Crystal; Space group; Case; Method; Remark; Result
GaAl5P3As3; #6; neutral V_Al center (site 2 of 5), 24-atom host supercell; TM; -; "calculated widest band gap in the vicinity of the Fermi level 0.846 eV; calculated highest occupied to lowest unoccupied eigenvalue gap 0.000 eV"
Hf2TiSnS8; #156; neutral Sn_Hf center (site 2 of 2), supercell size: 36 atoms, reference: pure elements; r2SCAN+D3(BJ); -; E_form 4.43 eV
Ti3GaC; #127; (101) surface plane, 11.8 Å thick; DFT (PBEsol); -; density of states N(E) averaged over approximately EF ± 0.2 eV 0.866 states/eV per atom
Hf3NbAl2C2; #156; neutral C_i center, supercell size: 32 atoms, reference: pure elements; rMS-RPBEl; doubtful: it includes the strain energy of another functional's geometry; E_form 1.17 eV